compound; space group; method; result
Ni2Li3H7; #139; r2SCAN; "plasma energy 0.79 eV; rms Fermi velocity ⟨v_F²⟩^(1/2) 2.20 ×10⁵ m/s; figure of merit ρ0λ 187 ×10⁻¹⁶ Ω m²; minimum plasma frequency 0.76 eV; Drude plasma energy (maximum over directions) 0.81 eV; resistivity–mean free path product along the best axis 185 ×10⁻¹⁶ Ω m²"
Ti4InSe8; #216; HSE06; theoretical Eg^dir 1.22 eV
Sr3AcMn2O8; Amm2; r²SCAN+U; "average net Bader charge per Sr atom 1.59 e; average net Bader charge per Mn atom 1.88 e; average net Bader charge per Ac atom 2.23 e; average net Bader charge per O atom -1.34 e"
MoW6; #148; r2SCAN; mean interband ε″ (800–2500 nm) 22
PtSeCl; #131; r2SCAN; volume per atom 23.5 Å³/atom
KSe2Br4; #1; r²SCAN+rVV10; electron effective mass m* 2.60 m_0
PaTl2Te3; #12; r²SCAN+rVV10; electron effective mass m* 6.40 m_0
BiAg5S6; #12; r2SCAN; "interband imaginary permittivity ε″ at 0.5 eV 53; interband imaginary permittivity ε″ at 0.75 eV 35; interband imaginary permittivity ε″ at 1 eV 21; interband imaginary permittivity ε″ at 1.25 eV 12; interband imaginary permittivity ε″ at 1.5 eV 11; interband imaginary permittivity ε″ at 2 eV 6.5"
Ru2MgY2; #71; r2SCAN; "plasma energy 3.52 eV; rms Fermi velocity ⟨v_F²⟩^(1/2) 3.86 ×10⁵ m/s; figure of merit ρ0λ 16.5 ×10⁻¹⁶ Ω m²; minimum plasma frequency 2.89 eV; Drude plasma energy (maximum over directions) 4.45 eV; resistivity–mean free path product along the best axis 11.0 ×10⁻¹⁶ Ω m²"
Ca2Cu3Ga5; Ibam; r2SCAN; enthalpy of formation -0.39 eV/atom
IrCo2ScB; #123; r2SCAN; "average Bader volume of Sc 9.8 Å³; average Bader volume of Co 12.8 Å³; average Bader volume of Ir 20.2 Å³; average Bader volume of B 6.9 Å³"
Zn3ZrSc2; #123; r2SCAN; "elastic constant C11 125 GPa; elastic constant C12 74.5 GPa; elastic constant C13 73.6 GPa; elastic constant C33 129 GPa; elastic constant C44 78.3 GPa; elastic constant C66 73.7 GPa"